compound	system	functional	remark	result
free-standing monolayer 1H-MoS2 with two S vacancies, one in each face and as close as they can be, at 2% biaxial tension	in a periodic sheet of 79 atoms	HSE06+rVV10 on r²SCAN+rVV10 geometries	-	vacuum-referenced HOMO energy -6.26 eV; E_LUMO vs. vacuum -4.85 eV
bixbyite indium sesquioxide	pair made of a vacant O site and a C dopant on an O site (VO–CO), charge +1, spin 1/2, about C1 symmetry, nucleus: In with 5 O at 2.18 to 2.26 Å and 1 C at 2.21 Å, 2.21 Å from the atom with the most spin	r²SCAN on HSE06 geometries	this charge is never the stable one	NQCC of ¹¹⁵In -196 MHz; net unpaired spin inside the atomic Voronoi polyhedron 0.005 electrons